First-principles data

| Compound | Space group | System | Functional | Result |
|---|---|---|---|---|
| TaNbB4 | P6/mmm | - | r2SCAN | net moment 0.00 μB/atom |
| Bi4InTe7 | P-3m1 | - | r2SCAN+rVV10 | bulk modulus 32 GPa |
| PdAsSe | No. 198 | - | r2SCAN | calculated band gap 0.00 eV |
| ThCu$_{4}$Cd | No. 216 | - | r2SCAN | density 10.24 g/cm³; energy above competing phases 4 meV/atom; cohesive energy 3.93 eV/atom; states at Fermi level 0.09 per eV per atom |
| (001)-oriented ScHfN$_{2}$ surface | No. 129 | - | the study of adsorption in HSE06+D4 (starting from r2SCAN's structures) | adsorption energy of H by HSE06+D4 -0.45 eV |
| CaMg$_{15}$O$_{16}$ | No. 65 | - | HSE06 | density 3.58 g/cm³; energy above competing phases 32 meV/atom |
| Cu$_{2}$HfO$_{3}$ | No. 8 | - | HSE06 | calculated least direct gap 3.14 eV; calculated band gap with spin-orbit coupling 3.10 eV; density 7.18 g/cm³; energy above competing phases 70 meV/atom |
| NiSc$_{3}$O$_{6}$ | No. 2 | - | r2SCAN | volume 11.2 Å³/atom |
| Li8Al | I4/mmm | (310) surface | r2SCAN | surface energy 0.57 J/m2 |
| (114)-oriented W$_{3}$BeB$_{3}$ surface | No. 63 | - | r2SCAN | surface energy 2.66 J/m2 |
| (114)-oriented Hf$_{2}$Sb surface | No. 139 | - | r2SCAN | work function 3.98 eV |
| TaSbO$_{4}$F$_{2}$ | No. 164 | - | HSE06 | calculated least direct gap 4.92 eV |
| CdAs$_{2}$ | No. 98 | - | r2SCAN | net moment 0.00 μB/atom |
| LiTiTa3N5 | Pmm2 | (101) surface | r2SCAN | surface energy 2.20 J/m2 |
| pyrochlore La$_{2}$Hf$_{2}$O$_{7}$ | - | ion: O, by: vacancy, directions: 3 | r2SCAN (on a learned potential's structures, which DFT didn't relax again where its forces were small, with any size correction from that potential's own relaxations) | migration barrier for O by vacancies in all three directions 0.71 eV |
| Na$_{2}$Zn$_{11}$S$_{12}$ | No. 115 | - | a learned potential, on slabs that it relaxed and DFT didn't | mean surface energy of the equilibrium shape, from slabs that a learned potential relaxed and DFT didn't 0.54 J/m²; share of the equilibrium shape on its main form of face, from slabs that a learned potential relaxed and DFT didn't 37 %; flatness of the equilibrium shape, from slabs that a learned potential relaxed and DFT didn't 1.98; elongation of the equilibrium shape, from slabs that a learned potential relaxed and DFT didn't 1; sphericity of the equilibrium shape, from slabs that a learned potential relaxed and DFT didn't 0.85 |